AlLiCa (P-62m); PET-OMat-S (machine-learned potential) (remark: doubtful: it relaxed to a cell whose proportions differ from the given one's by over 8%); lowest optical phonon at the zone centre (negative if imaginary) 45.05 cm⁻¹
Ga₂In₃B₂P₇ (R3m); HSE06; computed smallest direct gap 0.540 eV; hole mass (harmonic mean over directions) 0.273 m_e